Computed values

| formula | case | theory | remark | result |
|---|---|---|---|---|
| a-SiO$_2$ functionalized with OH at 4.1 groups/nm² | F atom (bonded to Ta; F-Ta 1.84 Å) of intact adsorbed TaF5, 0.69 nm⁻² coverage | r²SCAN ΔSCF on r²SCAN+rVV10 geometries | not checked against measurements; one small patch, and a learned potential made the glass; the surface is metastable, as it has a lower form | F 1s chemical shift referenced to gas-phase TaF$_5$, mean of 5 F bonded to Ta -1.02 eV; initial-state effect on the fluorine 1s binding-energy shift with respect to F bound to Ta in gas-phase TaF$_5$, an average over 5 such atoms -0.28 eV; screening-induced part of the F 1s core-level shift relative to the average of 5 F atoms bonded to Ta in free TaF$_5$ molecules -0.74 eV |
| (111) face of TiN with NH filling all positions of the missing next nitrogen layer | F atom (bonded to Ti of the surface; one of 2 alike) of reacted XeF2 (split into Xe (with no bond to the surface) and 2 × F (on Ti)), 1.08 nm⁻² coverage | RPBE ΔSCF on r²SCAN+rVV10 geometries | not checked against measurements; an idealized termination; other products may be lower | ΔBE(F 1s) vs. F bonded to Xe in XeF$_2$(g) (adsorbate-free surface work function Φ added) -5.09 eV |
| a-Al$_2$O$_3$ functionalized with OH at 7.2 groups/nm² | F atom (in a molecule with no bond to the surface; bonded to S; F-S 1.55 Å; one of 2 alike) of intact adsorbed SF4, 0.90 nm⁻² coverage | r²SCAN ΔSCF on r²SCAN+rVV10 geometries | not checked against measurements; one small patch, and a learned potential made the glass; the surface is metastable, as it has a lower form; partly dissociated, with a bond stretched by over 18%; at best metastable, as a reacted form is lower; less sure, as electrons probably drifted into a level that the hole pulls down | core-level F 1s binding-energy shift relative to F bonded to S in gaseous SF$_4$, F-S 1.56 Å -0.45 eV; final-state (screening) part of the F 1s shift (relative to F bonded to S in gaseous SF4, F-S 1.56 Å) -1.38 eV |
| bare cubic TaN(100), distorted | F atom (bonded to Ta of the surface; one of 3 alike) of reacted ClF3 (split into Cl (on Ta) and 3 × F (on Ta)), coverage 0.65 per nm² | r²SCAN ΔSCF on r²SCAN+rVV10 geometries | not checked against measurements; the thin slab distorts; the surface is metastable, as it has a lower form; the slab is probably too thin, so it may be 0.4 eV off; other products may be lower | ΔE$_B$(F 1s) + Φ(adsorbate-free surface), relative to the average over 3 F bonded to Cl in gaseous ClF$_3$ -5.63 eV; initial-state part of the F 1s shift (relative to F bonded to Cl in gaseous ClF3, a mean over 3 such atoms, after adding the adsorbate-free surface's work function) -3.13 eV; final-state (screening) part of the F 1s shift (relative to F bonded to Cl in gaseous ClF3, a mean over 3 such atoms, after adding the adsorbate-free surface's work function) -2.50 eV |
| Si(100)-(2×1), with one NH2 and one H on each dimer, and every NH2 on the same side of the row | F atom (bonded to Si; 1.6 Å above the adsorbate-free surface's top heavy atom) of intact adsorbed SiF4, coverage 0.85 per nm² | HSE06 ΔSCF on r²SCAN+rVV10 geometries | not checked against measurements | F 1s core-level shift (CLS) from the line of F bound to Si in gas-phase SiF$_4$ -4.47 eV |
| pristine Mo(110) | F atom (bonded to C, and to Mo of the surface; one of 2 alike) of intact adsorbed CF2, 0.89 nm⁻² coverage | RPBE ΔSCF on r²SCAN+rVV10 geometries | not checked against measurements; at best metastable, as a reacted form is lower | ΔBE(F 1s) vs. F bonded to C in CF$_2$(g) (adsorbate-free surface work function Φ added) -4.89 eV |
| hydroxylated monoclinic HfO2(-111), with 2.3 terminal OH, 2.3 bridging OH and 2.3 H2O per nm² | F atom (bonded to Mo; one of 2 alike) of intact adsorbed MoF6, coverage 0.76 per nm² | r²SCAN ΔSCF on r²SCAN+rVV10 geometries | not checked against measurements; a bond of the surface opens; less sure, as electrons probably drifted into a level that the hole pulls down | F 1s core-level shift (CLS) from the line of F bound to Mo in gas-phase MoF$_6$ -3.51 eV; final-state contribution to the F 1s core-level shift relative to F bonded to Mo in gas-phase MoF$_6$ -1.58 eV |
| bare hexagonal La2O3(0001) | F atom (bonded to 3 La of the surface; F-surface La 2.45 to 2.60 Å; one of 2 alike) of reacted NF3 (split into NO (with O from the slab, on La and O) and 3 × F (on La)), coverage 0.83 per nm² | r²SCAN ΔSCF on r²SCAN+rVV10 geometries | not checked against measurements; other products may be lower; a little less sure, as it converged slowly | F 1s core-level shift (CLS) from the line of F bound to N in gas-phase NF$_3$ -6.71 eV; final-state contribution to the F 1s core-level shift relative to F bonded to N in gas-phase NF$_3$ -1.97 eV |
| β-Si3N4(0001) with 6.0 F and 6.0 NH per nm² | F atom (bonded to Hf; one of 4 alike) of intact adsorbed HfF4, coverage 0.67 per nm² | r²SCAN ΔSCF on r²SCAN+rVV10 geometries | not checked against measurements | F 1s core-level shift (CLS) from the line of F bound to Hf in gas-phase HfF$_4$ -1.60 eV; F 1s BE shift, initial-state part (reference: F bonded to Hf in gas-phase HfF$_4$) -0.58 eV; final-state contribution to the F 1s core-level shift relative to F bonded to Hf in gas-phase HfF$_4$ -1.02 eV |
| hydrogen-passivated Si$_{0.5}$Ge$_{0.5}$(100)-2×1 surface (one H on each dimer atom) | F atom (bonded to Si of the surface; F-surface Si 1.65 Å) of reacted ClF3 (split into Cl (on Si) and 3 × F (on Si)), 0.82 nm⁻² coverage | r²SCAN ΔSCF on r²SCAN+rVV10 geometries | not checked against measurements; one random arrangement of the alloy; other products may be lower | F 1s chemical shift referenced to gas-phase ClF$_3$, mean of 3 F bonded to Cl -2.83 eV; initial-state effect on the fluorine 1s binding-energy shift with respect to F bound to Cl in gas-phase ClF$_3$, an average over 3 such atoms -0.84 eV; screening-induced part of the F 1s core-level shift relative to the average of 3 F atoms bonded to Cl in free ClF$_3$ molecules -1.99 eV |
| pristine Co(0001) | F atom (bonded to N; one of 3 alike) of intact adsorbed NF3, 1.19 nm⁻² coverage | r²SCAN ΔSCF on r²SCAN+rVV10 geometries | not checked against measurements; at best metastable, as a reacted form is lower | ΔBE(F 1s) vs. F bonded to N in NF$_3$(g) (adsorbate-free surface work function Φ added) -4.08 eV; F 1s BE shift, initial-state part (adsorbate-free surface WF added, reference: F bonded to N in gas-phase NF$_3$) 0.51 eV; electronic relaxation part of the work-function-corrected fluorine 1s XPS shift vs. F attached to N in NF$_3$ vapour (Φ of the adsorbate-free surface added) -4.59 eV |
| bare bixbyite Y2O3(111) | F atom (in F5Mo; bonded to Mo, and to Y of the surface) of reacted MoF6 (split into F5Mo (on O and Y) and F (on Y)), coverage 0.52 per nm² | PBEsol ΔSCF on r²SCAN+rVV10 geometries | not checked against measurements; other products may be lower; less sure, as electrons probably drifted into a level that the hole pulls down | F 1s core-level shift (CLS) from the line of F bound to Mo in gas-phase MoF$_6$ -2.82 eV |